{"compound": "InTe", "space_group": "P63/mmc", "system": "(10-10) surface, 11.2 Å film", "method": "DFT (LDA)", "remark": "doubtful: it includes the strain energy of another functional's geometry", "surface energy [J/m²]": 0.4}
{"compound": "NiAs-type CrSb", "space_group": "P63/mmc", "system": "(11-20) surface, 6.0 Å film", "method": "DFT-PBE", "surface energy [J/m²]": 1.1}
{"compound": "orthorhombic B4Mo", "space_group": "Immm, orthorhombic", "system": "(110) surface plane, 5.1 Å film", "method": "DFT (LDA)", "remark": "doubtful: it includes the strain energy of another functional's geometry", "surface energy [J/m²]": 2.4}
{"compound": "monoclinic ordered Mg0.6Zn0.4O", "space_group": "C2/m, monoclinic", "system": "(100) surface plane, 4.3 Å film", "method": "MACE-MPA-0 (machine-learned potential)", "surface energy [J/m²]": 2.2}
{"compound": "fluorite-type CoSi2", "space_group": "Fm-3m", "system": "(110) surface, 3.8 Å film", "method": "DFT-PBEsol", "surface energy [J/m²]": 1.9}
{"compound": "trigonal CaGaGeH", "space_group": "P3m1, trigonal", "system": "(11-20) surface plane, 6.2 Å film", "method": "LAK", "remark": "doubtful: it includes the strain energy of another functional's geometry", "surface energy [J/m²]": 0.8}
{"compound": "L12 Ni3Fe", "space_group": "Pm-3m", "system": "(111) surface, 4.1 Å film", "method": "BLYP", "remark": "doubtful: it includes the strain energy of another functional's geometry", "surface energy [J/m²]": 1.7}
{"compound": "NbMo", "space_group": "Cmmm", "system": "(100) surface, 6.5 Å film", "method": "PET-MAD-S 1.6 (machine-learned potential)", "surface energy [J/m²]": 3.0}
{"compound": "orthorhombic NbSe4V", "space_group": "Cmmm, orthorhombic", "system": "(100) surface plane, 13.0 Å film", "method": "DFT (LDA)", "remark": "doubtful: it includes the strain energy of another functional's geometry", "surface energy [J/m²]": 0.6}
{"compound": "rhombohedral Li2NbO6Ta", "space_group": "R-3, rhombohedral", "system": "(11-20) surface plane, 10.3 Å film", "method": "DFT-PBEsol", "surface energy [J/m²]": 1.1}
{"compound": "rhombohedral AlBSb2", "space_group": "R3m, rhombohedral", "system": "(11-20) surface plane, 8.1 Å film", "method": "DFT-PBE", "surface energy [J/m²]": 0.4}
{"compound": "orthorhombic S", "space_group": "Cmmm, orthorhombic", "system": "(001) surface plane, 15.5 Å film", "method": "SevenNet-l3i5 (machine-learned potential)", "surface energy [J/m²]": -0.8}
{"compound": "monoclinic Ga4GeS8", "space_group": "C2/m, monoclinic", "system": "(110) surface plane, 3.5 Å film", "method": "DFT-r2SCAN", "remark": "doubtful: it includes the strain energy of another functional's geometry", "surface energy [J/m²]": 0.3}
{"compound": "monoclinic ordered Sc0.5In0.5N", "space_group": "C2/m, monoclinic", "system": "(010) surface plane, 8.2 Å film", "method": "MACE-MPA-0 (machine-learned potential)", "surface energy [J/m²]": 1.9}
{"compound": "orthorhombic CoGe2Pt", "space_group": "Pmn21, orthorhombic", "system": "(100) surface plane, 3.6 Å film", "method": "r2SCAN+rVV10", "remark": "doubtful: it includes the strain energy of another functional's geometry", "surface energy [J/m²]": 1.5}
{"compound": "PtPd2Ni3Si3", "space_group": "Amm2", "system": "(010) surface, 21.3 Å film", "method": "DFT-r2SCAN", "remark": "doubtful: it includes the strain energy of another functional's geometry", "surface energy [J/m²]": 1.8}